Computed values

calcium digermanide (CaGe2) in P6_3mc, after r2SCAN structural relaxation
functional: PBEsol
ρ₀λ product along a (constant mean free path approximation): 66.6 ×10⁻¹⁶ Ω m²
(ρ₀λ)_c, constant mean free path: 92.7 ×10⁻¹⁶ Ω m²
ρλ product (constant mean free path, from the direction-averaged conductivity): 73.5 ×10⁻¹⁶ Ω m²

NiSc3Si3 in C2/m, r2SCAN-optimized geometry with lattice parameters b < a < c
functional: r2SCAN
ρλ product (constant mean free path, from the direction-averaged conductivity): 24.5 ×10⁻¹⁶ Ω m²

Pd7Se2 in P21/c, r2SCAN structure, axes b < a < c
functional: LAK
ρλ product (constant mean free path, from the direction-averaged conductivity): 24.2 ×10⁻¹⁶ Ω m²

β1-trinickel silicide
functional: r2SCAN + spin-orbit coupling
remark: not checked against measurements
ρ₀λ product (constant mean free path approximation): 24.5 ×10⁻¹⁶ Ω m²